Simulation summary

NbVO5 in No. 8, (010) facet, 5.6 Å film by RPBE → calculated band gap Eg 2.09 eV
β-TaNO in No. 14, (001) facet, 5.1 Å film by DFT-PBE → E_vac − E_VBM 6.83 eV
Al2PAs in No. 160, (11-20) facet, 9.9 Å film by HSE03 → calculated band gap Eg 1.38 eV
corundum-type In2O3 in R-3c, (0001) surface, 7.2 Å film by DFT-PBE (remark: doubtful: it includes the strain energy of another functional's geometry) → surface energy per unit area 1.04 J/m²
w-aluminium nitride, point defect S_N, 1 in 24 by DFT-PBE → cell parameter a 3.158 Å, unit-cell edge length c 5.092 Å, ⟨dNN⟩ (dopant site, 4-fold coordination) 2.254 Å, relative change in volume per atom 3.296 %
Ga3AlAs4 in Pmm2, Zn substituting for Ga (site 2 of 2), 1 in 12 by PET-MAD-S 1.6 (machine-learned potential) → substitution energy 0.48 eV
hafnium germanate in No. 65, (100) facet, 9.8 Å film by HSE06@PBE → calculated minimum direct band gap 2.187 eV
TiNb2CN2 in No. 107, (110) facet, 6.6 Å film by DFT-PBE → surface energy per unit area 1.27 J/m²
Mg3ZnO4 in No. 123, (110) facet, 4.2 Å film by rigid-ion Morse (force field) → surface energy per unit area 1.07 J/m²
SnPbAl4O8 in Pm by HSE06@PBE → calculated band gap Eg 4.62 eV
ilmenite-type cobalt titanium trioxide, point defect Hf_Ti, 1 in 8 by DFT-HSE06 (remark: doubtful) → calculated maximum bandgap in the neighbourhood of the Fermi energy 3.400 eV [experimental value: undoped CoTiO3 (R-3): band gap = 2.25 eV]
hcp elemental cadmium, (10-10) facet, 15.2 Å film by r2SCAN+rVV10 (remark: doubtful) → N(E) within ~0.2 eV of EF 0.325 states/eV per atom
HfNi2Sb in P63/mmc, Nb substituting for Hf, 12.5% Nb by DFT-r2SCAN → cell parameter a 4.170 Å, unit-cell edge length c 8.189 Å, ⟨dNN⟩ (dopant site, 14-fold coordination) 2.906 Å, relative change in volume per atom -0.568 %
Zn2ZrTiO6 in C2/m by PW91 → E_f -2.52 eV/atom
SiGeC2 in No. 115 by SCAN (remark: doubtful: it includes the strain energy of another functional's geometry) → E_f 0.04 eV/atom
Ga6PNAs3Sb in Cm by PET-MAD-S 1.6 (machine-learned potential) → volume 21.0 Å^3/atom